| compound | symmetry | case | functional | remark | result |
|---|---|---|---|---|---|
| ZrSe₂/PdSe₂ heterobilayer | - | - | r²SCAN+rVV10 with HSE06 band edges | this method failed a lab check: barrier for holes | valence-band edge of the bottom layer above that of the top layer 0.000 eV |
| tri-alpha-PbO2-type zinc tantalate | - | tungsten substitutional on tantalum (WTa), 4c lattice site at (0, 0.44, 0.25) in reduced coordinates | r²SCAN with HSE06 band edges | - | ZPL position for hole capture by a center of charge 0 3.75 eV; lattice relaxation energy for hole capture by the 0 charge state 0.86 eV; mean phonon energy ħω for hole capture at q = 0 84 meV; lower bound on the Huang–Rhys factor S for hole capture in charge state 0 10.2; classical barrier for nonradiative hole capture in charge state 0 2.45 eV; PL band maximum ħω_max for radiative capture of a VBM hole in charge state 0 2.90 eV |
| rhombohedral thorium nitride fluoride | R3̄m | native thorium interstitial (Thᵢ), growth conditions giving the lowest defect formation energy | r²SCAN with HSE06 band edges | further charges may be stable | formation energy at the VBM for charge state +3 0.11 eV |
| trigonal Bi₂CaBa₃O₉ | P3̄m1 | hole transport | HSE06+SOC | - | (PF/τ)_max (300 K) 31 ×10¹⁰ W/(m K² s); (PF/τ)_max (600 K) 53 ×10¹⁰ W/(m K² s); (PF/τ)_max (900 K) 61 ×10¹⁰ W/(m K² s) |
| FePd2Ag | R3m | - | r²SCAN+SOC | - | m_orb(Fe) for M ∥ c 0.077 μB; orbital moment of Fe for a-axis magnetisation 0.049 μB |
| tetragonal ordered Zr₀.₅Ti₁.₅Fe | P4/mmm | - | r2SCAN | - | energy width of the spin-wave spectrum 470 meV |
| tetragonal Ba₃BN₃ | P4/mmm | - | r²SCAN+SOC | The undoped crystal's own electrons and holes change the coefficient by 10 μV/K or more up to 10¹⁸ per cm³ at 600 K and up to 10¹⁹ at 900 K, and the second set's often at heavier doping and lower temperature too. Those values hang on the gap, and on giving electrons and holes the same relaxation time. r2SCAN usually makes a gap too narrow. HSE06 gives these bands a gap of 1.31 eV | intrinsic S_cc(900 K) -209 uV/K |
| Tl₂O (0001) [R3̄m] covered by C (100) [Fd3̄m] | - | - | r²SCAN+rVV10 | - | interface dipole potential 1.29 eV |